First-principles data

[PBEsol] alpha-cristobalite SiO2 (101) surface carrying 4.9 × 10¹⁴ single silanols/cm², band of the O-H stretch of hydrogen-bonded OH bonded to Hf and Si (mixed with the O-H stretch of hydrogen-bonded OH bonded to Si; one mode per cell) at the reacting site after the step O-HfI3* + H2O → O-HfI2(OH)* + HI (earlier: HfI4 binds at O-H and loses I as HI), in-plane cell area of 1.6 nm² (remark: the product may have lower forms): mean length of the stretching bonds = 1.011 Å
[r2SCAN] baddeleyite-type hafnia, (Al_Hf + Nb_Hf) complex, minimum-energy configuration at every charge state (remark: the supercell may bias an open shell's anisotropy; not checked against measurements): lowest principal value of the elastic dipole (positive if it expands the crystal) (charge -1, Fermi level at the valence band top) = -19.5 eV, middle principal value of the elastic dipole (positive if it expands the crystal) (charge -1, Fermi level at the valence band top) = -4.3 eV, highest principal value of the elastic dipole (positive if it expands the crystal) (charge -1, Fermi level at the valence band top) = -1.6 eV
[r2SCAN] a-InGaO (In:Ga = 2:1), In atom (bonded to 6 O; 3.77 Å from the defect) at an O vacancy (charge +2; the missing O was bonded to 2 In and 1 Ga; nearest metals Ga at 2.0 Å, In at 2.3 Å, In at 2.5 Å, Ga at 2.7 Å and In at 3.0 Å) (remark: such values missed their lab check, which had only other elements; a learned potential made the glass): quadrupole coupling C_Q of ¹¹⁵In = 280 MHz, field-gradient asymmetry η = 0.23
[r2SCAN] In-Ga-Zn oxide (amorphous, 3:2:1 metal atomic ratio), O atom (bonded to 2 In and 1 Ga; 2.67 Å from the defect) at an O vacancy with two H 2.1 and 4.1 Å away (charge +2; as one H on metal and a hydroxyl; the missing O was bonded to 1 In and 2 Ga; the metals nearest to the vacant site are Ga at 2.4 Å, In at 2.5 Å, Ga at 2.6 Å, In at 3.2 Å and In at 3.3 Å) (remark: such values missed their lab check; a learned potential made the glass): quadrupole coupling C_Q of ¹⁷O = 5.68 MHz, field-gradient asymmetry η = 0.57